1. monoclinic ZrO2 [P2_1/c, no. 14], titanium replacing zirconium, charge +2, spin 1, about C1 symmetry, nucleus: Ti with 7 O at 1.89 to 2.17 Å, part of the defect, 2.11 Å from the atom with the most spin: DFT-HSE06 (remark: not checked against measurements; a lower, rearranged state exists) C_Q(⁴⁷Ti) -22.0 MHz, EFG asymmetry parameter η 0.73
2. rutile TiO2, interstitial hydrogen adjacent to interstitial hydrogen, charge 0, spin 1, about C1 symmetry, nucleus: Ti with 6 O at 1.98 to 2.04 Å, with the most spin: PBEsol on HSE06 geometries (remark: not checked against measurements) C_Q(⁴⁷Ti) 11.7 MHz